DFT results

r2SCAN predicts that K3V5O14 (P31m) has a nearest-neighbour V–O distance of 1.60 angstrom and a nearest-neighbour K–O distance of 2.83 angstrom.
r2SCAN+U predicts that MnCr(PO4)2 (P21/m) has a nearest-neighbour P–O distance of 1.50 angstrom, a nearest-neighbour Mn–O distance of 1.84 angstrom and a nearest-neighbour Cr–O distance of 1.94 angstrom.
r2SCAN predicts that LaBiCu2O2S2 (P4mm, #99) has a nearest-neighbour Bi–O distance of 2.28 angstrom, a nearest-neighbour Cu–S distance of 2.34 angstrom and a nearest-neighbour La–O distance of 2.40 angstrom.
r2SCAN+rVV10 gives magnesium mercury sulfide (MgHg4S5) (P3m1, #156) a nearest-neighbour Mg–S distance of 2.45 angstrom and a nearest-neighbour Hg–S distance of 2.54 angstrom.
r2SCAN predicts that Mg3ReH7 (P63/mmc) has a nearest-neighbour Re–H distance of 1.75 angstrom and a nearest-neighbour Mg–H distance of 1.91 angstrom.
r2SCAN+rVV10 predicts that thallium cadmium chloride (TlCdCl3) (Pnma, #62) has a nearest-neighbour Cd–Cl distance of 2.54 angstrom and a nearest-neighbour Tl–Cl distance of 3.21 angstrom.
r2SCAN+rVV10 gives rubidium sodium phosphide (Rb2NaP) (P63/mmc, #194) a nearest-neighbour Na–P distance of 3.05 angstrom and a nearest-neighbour Rb–Na distance of 3.53 angstrom.
r2SCAN predicts that NbSiO4 (I41/amd, #141) has a nearest-neighbour Si–O distance of 1.62 angstrom and a nearest-neighbour Nb–O distance of 2.15 angstrom.